First-principles data

Mn7Os (I4/mmm) by SevenNet-0 (machine-learned potential) -> elastic tensor component C$_{44}$ 107.0 GPa, ν (Hill average) 0.397, longitudinal sound velocity v$_l$ (polycrystalline) 5.369 km/s, shear sound speed (polycrystalline) 2.223 km/s, Θ$_D$ (elastic) 334.4 K
silver thallium iron sulfide (Ag$_2$TlFeS$_4$) (I$\bar{4}$) by PET-OMat-S (machine-learned potential) -> elastic tensor component C$_{44}$ 21.38 GPa, ν (Hill average) 0.371, longitudinal sound velocity v$_l$ (polycrystalline) 3.640 km/s, shear sound speed (polycrystalline) 1.647 km/s, Θ$_D$ (elastic) 192.6 K
HfMnPd$_6$ intermetallic (P4/mmm) by PET-OMat-S (machine-learned potential) -> elastic tensor component C$_{44}$ 92.74 GPa, ν (Hill average) 0.306, longitudinal sound velocity v$_l$ (polycrystalline) 4.534 km/s, shear sound speed (polycrystalline) 2.395 km/s, Θ$_D$ (elastic) 319.1 K
BaVAsO6 (P312) by PET-MAD-S 1.6 (machine-learned potential) -> elastic tensor component C$_{44}$ 36.19 GPa, ν (Hill average) 0.325, longitudinal sound velocity v$_l$ (polycrystalline) 5.889 km/s, shear sound speed (polycrystalline) 3.001 km/s, Θ$_D$ (elastic) 417.8 K